Computed values

| crystal | symmetry | system | functional | theoretical bandgap energy [eV] |
|---|---|---|---|---|
| In2GaPAs2 | Cm | +1% biaxial strain in the (001) plane | DFT (PBE) | 0.16 |
| MoWO$_4$ | Cm, No. 8 | pressurized to 2 GPa | HSE06@PBE | 1.59 |